When CoNiCu₁₀ (space group C2/m, No. 12) is calculated with DFT-PBEsol, the energy relative to the composition-weighted average of NiCu₅ and CoCu₅ in their C2/m forms is 0.353 meV atom⁻¹, the VRH Poisson's ratio is 0.333, the polycrystalline longitudinal elastic wave velocity vl is 5.332 km/s, the polycrystalline transverse sound velocity is 2.667 km/s and the Debye temperature ΘD from the average sound velocity is 398.9 K.